4H-carborundum (P63mc), nearest-neighbor N_i–O_i pair by HSE06 (remark: N_i–O_i can rearrange into a lower defect; the host may rearrange around N_i–O_i(+1)) → metastable transition level above valence band (+1/0) 1.93 eV, metastable transition level below conduction band (+1/0) 1.21 eV